Within DFT (r2SCAN), Sn at the Zn position neighboring the H interstitial in ZnO (charge +1, Cs symmetry, local vibrational mode: the 4th highest of 4, mostly of atoms other than the defect's H, in a phonon gap) (remark: its lab check passed, but had no case like this) is found to have a harmonic vibrational wavenumber of 342 cm-1, a harmonic frequency with the defect's H replaced by D of 336 cm-1 and a ¹⁸O-labelled mode wavenumber in the harmonic approximation (label replacing one ¹⁶O at 0.97 Å from the H of the defect) of 329 cm-1.
Within DFT (r2SCAN), an excess Na atom in non-crystalline Ta36Si14N50 (initial guess: largest voids, structure relaxed, mean across sites) (remark: not checked against measurements; a learned potential made the glass; the glass settled further at some sites) is found to have an E_sol (ref. bulk Na) of -0.20 eV.
the third transition state in the aqueous cleavage of the Si-Si bond of SiH2F-SiH3 (a cluster model of silicon) by water (3 further explicit waters, in pure water, associative path; at this point: 3 H transfers) was studied in ωB97M-V/SMD//B3LYP-D4, where its central Si atomic charge (IAO) equals 1.42 e and its q_IAO(leaving Si) equals -0.10 e.
The reaction O-Zr(C5H5)(NMe2)2* + O3 → O-Zr(NMe2)2(C5H5O3)* (oxidant's insertion; following O-H* + ZrCp(NMe2)3 → O-Zr(C5H5)(NMe2)2* + HNMe2; the grafted Zr is bonded to two O of the surface) on hydroxylated m-ZrO2(-111) with 4.5 bridging OH groups per nm² (in-plane supercell area 1.33 nm²) was studied in HSE06-D3(BJ)//r²SCAN+rVV10 (remark: not checked against measurements; a higher saddle may lie on the way; an electron probably moves on adsorption; one determinant describes ozone poorly; the surface has already gained unpaired spins), where its activation energy with respect to the adsorbed reactant equals 1.47 eV.